According to PBEsol at r2SCAN's lattice, a magnesium-on-silicon substitution next to a boron-on-silicon substitution (MgSi–BSi) in α-quartz SiO2 [No. 154] (defect charge -1, C1 point symmetry) has an average distance between the defect B atom and 3 neighboring O atoms of 1.366 Å.